At the r2SCAN meta-GGA level, TiTa2AlC2 in P63/mmc shows an elastic shear modulus of 152 GPa and an elastic modulus of 369 GPa.
At the r2SCAN meta-GGA level, ZrB₁₂ in Fm3̄m, No. 225 shows a crystal density of 3.63 g/cm^3, an energy relative to competing phases of 17 meV/atom, an atomization energy per atom of 6.38 eV/atom and a DOS at the Fermi level of 0.10 per eV per atom. As measured, it has a density of 3.63 g/cm³ (D2f (UB12 type), X-ray density).
At the r2SCAN meta-GGA level, the (010) surface of GdMg2Ru in Cmcm shows a surface formation energy of 0.81 J m-2.
At the DFT (PBEsol) level, filled skutterudite LaRu₄Sb₁₂ shows a V/N of 23.4 Å³ per atom.
According to r2SCAN meta-GGA, Y3Mg2Cd in P-3m1 has a compression modulus of 49 GPa.
According to QSGW, SnWO4 in Pnna has a minimum direct band gap (QSGW) of 3.02 eV. In the lab, SnWO4 (β, P213) shows an optical gap of 2.91 eV (powder, microcubes).
According to derived from HSE06, and from the study of doping limits (r2SCAN+rVV10, against HSE06's band edges), Hg3BeTe4 in I-42m has an energy difference between the n-type and p-type doping limits of 1.33 eV.
At the r2SCAN meta-GGA level, gamma-Fe shows a ΔE_f of 0.10 eV/atom.